Simulation summary

We ran PBE0-D3(BJ) on r2SCAN+rVV10 geometries on one NO molecule in amorphous Si4O5N2 (remark: not checked against measurements; a learned potential made the glass; the search can miss sites where the gas takes an electron or reacts; in some cells a structure isn't fully relaxed) and found that its barrier to diffusion (highest point of the easiest path through the glass, relative to the lowest site, median over 5 cells) is 1.74 eV.
We ran B2GP-PLYP-D3(BJ)//ωB97X-D3(BJ) on dissociative electron attachment to gas-phase SeCl yielding Cl⁻ and Se (remark: not checked against measurements) and found that its thermochemical threshold energy at 0 K is -0.90 eV.
We ran DFT-r2SCAN on a Hf self-interstitial ($\mathrm{Hf_{i}}$) in dihafnium silicide (Hf$_2$Si) (space group I4/mcm, tetragonal) (remark: not checked against measurements; a lower path may exist) and found that its migration volume (in the basal plane) is 1.4 Å³, its Vineyard attempt frequency (in the basal plane) is 1.6 THz and its magnitude of the saddle's imaginary frequency (in the basal plane) is 1.1 THz.
When the gas-phase ion-pair formation e⁻ + dmap → (CH3)2NCH2C(O)CH3⁺ + H⁻ + e⁻ (parent molecule: 1-dimethylamino-2-propoxyl radical) is calculated with r2SCAN-D4//ωB97X-D3(BJ) (remark: not checked against measurements), the thermochemical threshold energy at 0 K is 7.51 eV.